Simulation summary

With HSE06, we obtain for La3Ni2Ge2 (Immm) (remark: without LO-TO splitting) a highest-frequency Γ mode without LO–TO splitting of 214 cm-1.
Calculations on BiCsS2 (R3m) with PET-OMat-S (machine-learned potential) (remark: without LO-TO splitting) yield a highest-frequency Γ mode without LO–TO splitting of 242 cm-1.
Calculations on ZnSb2Te (R3m) with PBEsol+D3 (remark: without LO-TO splitting) yield a highest-frequency Γ mode without LO–TO splitting of 211 cm-1.
Calculations on RbCsAg2Te2 (P-3m1) with PET-MAD-S 1.6 (machine-learned potential) (remark: without LO-TO splitting) yield a highest-frequency Γ mode without LO–TO splitting of 131 cm-1.
With PBEsol, we obtain for hunchunite (PbAu2) (ε_biax = -1% in the (001) plane) (remark: without LO-TO splitting) a highest-frequency Γ mode without LO–TO splitting of 189 cm-1.
Calculations on Ba4Bi2Se (I4/mmm) with MACE-MPA-0+D3(BJ) (machine-learned potential) (remark: without LO-TO splitting) yield a highest-frequency Γ mode without LO–TO splitting of 205 cm-1.
With HSE06, we obtain for V2Ru (I4/mmm) (remark: without LO-TO splitting) a highest-frequency Γ mode without LO–TO splitting of 392 cm-1.
With PBEsol, we obtain for LiNCO (R3m) (remark: without LO-TO splitting) a highest-frequency Γ mode without LO–TO splitting of 2255 cm-1.
With LDA, we obtain for AgNiSn (F-43m) (remark: without LO-TO splitting) a highest-frequency Γ mode without LO–TO splitting of 231 cm-1.
Calculations on MoCu2Te4 (I-42m) with rev-vdW-DF2 (remark: without LO-TO splitting) yield a highest-frequency Γ mode without LO–TO splitting of 269 cm-1.
With MACE-MPA-0 (machine-learned potential), we obtain for ULi4Na2O6 (P-3m1) (remark: without LO-TO splitting) a highest-frequency Γ mode without LO–TO splitting of 715 cm-1.
With PBEsol, we obtain for GaInLi2Se4 (I-42m) (remark: without LO-TO splitting) a highest-frequency Γ mode without LO–TO splitting of 409 cm-1.
Calculations on Sn3SiO8 (C222) with rigid-ion Morse (force field) (remark: without LO-TO splitting) yield a highest-frequency Γ mode without LO–TO splitting of 934 cm-1.
Calculations on Ta7Fe (I4/mmm) with PET-OMat-S (machine-learned potential) (remark: without LO-TO splitting) yield a highest-frequency Γ mode without LO–TO splitting of 180 cm-1.
With MACE-MPA-0 (machine-learned potential), we obtain for Zr3Ta4C7 (R3m) (remark: without LO-TO splitting) a highest-frequency Γ mode without LO–TO splitting of 677 cm-1.
With LDA, we obtain for MgK2Cl2I2 (I4/mmm) (remark: without LO-TO splitting) a highest-frequency Γ mode without LO–TO splitting of 304 cm-1.
Calculations on Ti5Se6Te4 (P-3m1) with rVV10 (remark: without LO-TO splitting) yield a highest-frequency Γ mode without LO–TO splitting of 287 cm-1.
With r2SCAN, we obtain for NiLiNaRbO2 (I-4m2) (remark: without LO-TO splitting) a highest-frequency Γ mode without LO–TO splitting of 645 cm-1.
Calculations on Pd4Au (Immm) with PET-OMat-S (machine-learned potential) (remark: without LO-TO splitting) yield a highest-frequency Γ mode without LO–TO splitting of 187 cm-1.
With PET-MAD-S 1.6 (machine-learned potential), we obtain for CuAuSb (P213) (remark: without LO-TO splitting) a highest-frequency Γ mode without LO–TO splitting of 185 cm-1.
Calculations on Al4InP4Sb (R3m) with PET-OMAD-S (machine-learned potential) (remark: without LO-TO splitting) yield a highest-frequency Γ mode without LO–TO splitting of 441 cm-1.
With PET-MAD-S 1.6 (machine-learned potential), we obtain for ScSeF (P63mc) (remark: without LO-TO splitting) a highest-frequency Γ mode without LO–TO splitting of 372 cm-1.
Calculations on Na4BaAs2 (R-3m) with SevenNet-l3i5 (machine-learned potential) (remark: without LO-TO splitting) yield a highest-frequency Γ mode without LO–TO splitting of 192 cm-1.
Calculations on Cu4Ni3Rh (I4/mmm) with MACE-MPA-0 (machine-learned potential) (remark: without LO-TO splitting) yield a highest-frequency Γ mode without LO–TO splitting of 244 cm-1.